Computed values

With DFT (r2SCAN), we obtain for a (001)-oriented surface of LaSn in Cmcm, no. 63 (13.2 Å thick film) a mean distance to the nearest neighbour of 3.144 Å, a distance between the film's outermost nuclei of 11.33 Å and a shortest distance between two atoms of 2.910 Å.
Calculations on a (100)-oriented surface of Ba₃Pd₂Ga₂ in Immm, no. 71 (10.9 Å thick film) with DFT (r2SCAN) yield a mean distance to the nearest neighbour of 2.875 Å, a distance between the film's outermost nuclei of 9.301 Å and a shortest distance between two atoms of 2.433 Å.
With DFT (PBEsol), we obtain for the (11-20) surface of Mn2Fe4Ni in R-3m (4.8 Å film) (remark: doubtful) a mean distance to the nearest neighbour of 2.347 Å, a distance between the film's outermost nuclei of 3.760 Å and a shortest distance between two atoms of 2.317 Å.
With DFT (r2SCAN), we obtain for a (110)-oriented surface of W₂Rh₃Zn in P4/mmm, no. 123 (3.9 Å thick film) a mean distance to the nearest neighbour of 2.561 Å, a distance between the film's outermost nuclei of 2.145 Å and a shortest distance between two atoms of 2.535 Å.
With DFT (r2SCAN), we obtain for a (110)-oriented surface of IrPtGe₄ in I4₁/amd, no. 141 (4.2 Å thick film) a mean distance to the nearest neighbour of 2.485 Å, a distance between the film's outermost nuclei of 2.177 Å and a shortest distance between two atoms of 2.414 Å.
Calculations on a (112̄0)-oriented surface of BaSrMgPd in R3m, no. 160 (11.4 Å thick film) with DFT (r2SCAN) yield a mean distance to the nearest neighbour of 2.930 Å, a distance between the film's outermost nuclei of 9.873 Å and a shortest distance between two atoms of 2.645 Å.
With DFT (r2SCAN), we obtain for a (101)-oriented surface of BaIr₂Sn₂ in I4/mmm, no. 139 (4.2 Å thick film) a mean distance to the nearest neighbour of 2.739 Å, a distance between the film's outermost nuclei of 4.047 Å and a shortest distance between two atoms of 2.565 Å.
Calculations on a (100)-oriented surface of SrCo₂Ga₅ in Immm, no. 71 (5.9 Å thick film) with DFT (r2SCAN) yield a mean distance to the nearest neighbour of 2.443 Å, a distance between the film's outermost nuclei of 4.343 Å and a shortest distance between two atoms of 2.295 Å.
Calculations on a (110)-oriented surface of Y₄N₂STe₂ in C2/m, no. 12 (11.1 Å thick film) with hybrid DFT (HSE06) yield a mean distance to the nearest neighbour of 2.403 Å, a distance between the film's outermost nuclei of 10.86 Å and a shortest distance between two atoms of 2.072 Å.
With DFT (PBEsol), we obtain for a (101)-oriented film of tungsten digermanide (about 12 Å thick, with aluminum in place of the outermost germanium) a mean distance to the nearest neighbour of 2.612 Å, a height between the outermost atoms of 11.13 Å and a distance from a replaced site to the nearest atom of the rest of the film of 2.601 Å.
With DFT (r2SCAN), we obtain for a (110)-oriented surface of Ti₄RuPd in P4/mmm, no. 123 (8.6 Å thick film) a mean distance to the nearest neighbour of 2.610 Å, a distance between the film's outermost nuclei of 6.478 Å and a shortest distance between two atoms of 2.532 Å.
Calculations on a (001)-oriented surface of silver orthosilicate in P4₂/n, no. 86 (9.3 Å thick film) with hybrid DFT (HSE06) yield a mean distance to the nearest neighbour of 1.857 Å, a distance between the film's outermost nuclei of 9.128 Å and a shortest distance between two atoms of 1.612 Å.
Calculations on a (001)-oriented surface of La₂Ni₃Si₂ in C2/m, no. 12 (17.8 Å thick film) with DFT (r2SCAN) yield a mean distance to the nearest neighbour of 2.509 Å, a distance between the film's outermost nuclei of 16.52 Å and a shortest distance between two atoms of 2.235 Å.
With DFT (PBEsol), we obtain for a (100)-oriented film of VGeSb (thickness t ≈ 7 Å (ordered-cell indices), Nb substitution at the outermost V sites) a mean distance to the nearest neighbour of 2.658 Å, a height between the outermost atoms of 5.596 Å and a distance from a replaced site to the nearest atom of the rest of the film of 2.591 Å.
With DFT (r2SCAN), we obtain for a (101̄0)-oriented surface of ZrTa₂ in P6₃/mmc, no. 194 (14.4 Å thick film) a mean distance to the nearest neighbour of 2.862 Å, a distance between the film's outermost nuclei of 12.76 Å and a shortest distance between two atoms of 2.589 Å.
Calculations on a (100)-oriented surface of Cs₂RbI₃ in Immm, no. 71 (10.6 Å thick film) with hybrid DFT (HSE06) yield a mean distance to the nearest neighbour of 3.692 Å, a distance between the film's outermost nuclei of 8.219 Å and a shortest distance between two atoms of 3.584 Å.
Calculations on a (100)-oriented surface of RuCo₂CuAl₄ in I4/mmm, no. 139 (9.8 Å thick film) with DFT (r2SCAN) yield a mean distance to the nearest neighbour of 2.459 Å, a distance between the film's outermost nuclei of 8.033 Å and a shortest distance between two atoms of 2.375 Å.
Calculations on a (010)-oriented surface of Ga₃Al₂As₃Sb₂ in Cm, no. 8 (8.3 Å thick film) with hybrid DFT (HSE06) yield a mean distance to the nearest neighbour of 2.482 Å, a distance between the film's outermost nuclei of 7.003 Å and a shortest distance between two atoms of 2.427 Å.
Calculations on a (101̄0)-oriented surface of Pt₃SeTe₅ in P31m, no. 157 (12.1 Å thick film) with DFT (r2SCAN) yield a mean distance to the nearest neighbour of 2.572 Å, a distance between the film's outermost nuclei of 10.17 Å and a shortest distance between two atoms of 2.465 Å.
With DFT (r2SCAN), we obtain for a (001)-oriented surface of Hf₂Ir in I4/mmm, no. 139 (10.4 Å thick film) a mean distance to the nearest neighbour of 2.756 Å, a distance between the film's outermost nuclei of 8.397 Å and a shortest distance between two atoms of 2.684 Å.
Calculations on a (112̄0)-oriented surface of Pd₃Ge₄ in R3̄m, no. 166 (3.9 Å thick film) with DFT (r2SCAN) yield a mean distance to the nearest neighbour of 2.433 Å, a distance between the film's outermost nuclei of 2.129 Å and a shortest distance between two atoms of 2.412 Å.
With DFT (PBEsol), we obtain for a (110) film of HfO2 (about 11 Å thick, with Se for the outermost O) a mean distance to the nearest neighbour of 2.129 Å, a height between the outermost atoms of 11.34 Å and a distance from a replaced site to the nearest atom of the rest of the film of 2.581 Å.
With DFT (r2SCAN), we obtain for a (110)-oriented surface of PtNiAl₂ in Fm3̄m, no. 225 (6.3 Å thick film) a mean distance to the nearest neighbour of 2.519 Å, a distance between the film's outermost nuclei of 4.366 Å and a shortest distance between two atoms of 2.441 Å.
Calculations on a (112̄0)-oriented surface of CaAlAsO in P6₃mc, no. 186 (9.7 Å thick film) with hybrid DFT (HSE06) yield a mean distance to the nearest neighbour of 2.023 Å, a distance between the film's outermost nuclei of 8.368 Å and a shortest distance between two atoms of 1.695 Å.